formula & symmetry & case & method & result \\
\hline
rhombohedral FeGa & R$\bar{3}$m & (11$\bar{2}$0) surface & r2SCAN & r²SCAN adsorption energy of F -0.85 eV \\
orthorhombic NiPd$_2$Al$_2$Si & P2$_1$2$_1$2$_1$ & - & r2SCAN & cell volume per atom 13.4 Å³/atom \\